Calculated properties

| crystal | symmetry | system | functional | result |
|---|---|---|---|---|
| rhombohedral PbZnTe₂ | R3̄m | constrained to the SnZnTe₂ lattice | PBEsol | mean density of states in a window of roughly ±0.2 eV centred on EF 0.178 states/eV per atom; mean Fermi velocity ⟨vF⟩ 6.173 10⁵ m/s |
| trigonal ordered ZnSe₀.₅Te₀.₅ | P3m1 | - | PET-OMat-S (machine-learned potential) | polycrystalline shear modulus in the Voigt-Reuss-Hill approximation 22.56 GPa; VRH Young's modulus 58.28 GPa; stiffness matrix element C11 79.08 GPa; stiffness matrix element C12 35.62 GPa; stiffness matrix element C13 23.85 GPa; stiffness matrix element C33 94.56 GPa |
| Bi₄Sb₂Te₉ | - | two-dimensional structure | PBEsol | calculated energy gap 0.77 eV |
| rock salt CsF | Fm3̄m | - | PW91 | me* 0.41 m0 |